Simulation summary

Calculations on RuAl2 [Pnma] with PET-OMat-S (machine-learned potential) yield a heat of formation of -0.6 eV per atom.
Calculations on C6H2B2Cl2Se4 [P-1] (at 2 GPa) with mTASK (remark: doubtful) yield a directionally averaged hole effective mass (harmonic mean) of 2.427 m_0.
With r2SCAN, we obtain for TlInTe (thallium indium telluride) [C2/m] (lattice fixed to that of TlInSe) an avg. NN distance r_NN of 3.028 angstrom and an average of the 6 shortest interatomic distances from the Te site of 3.125 angstrom.
Calculations on CsTaCl6 [F-43m] with PBEsol yield a cell volume per atom of 34 Å³/atom.
With rVV10, we obtain for C16H16N2S4 [P-1] (at 2 GPa) a m_e* of 2.04 m_0.
With LDA, we obtain for ZnGa2SnO6 (zinc gallium tin oxide) [R3] (remark: doubtful) a directionally averaged hole effective mass (harmonic mean) of 2.034 m_0.
Calculations on BaSiP2O8 [C2/m] with mBJ (remark: doubtful) yield a m_e* of 0.62 m_0.
Calculations on Fe9Al8In4 intermetallic [P1] (under biaxial strain of +0.75% in the (100) plane) with PBEsol yield a cell volume per atom of 14 Å³/atom.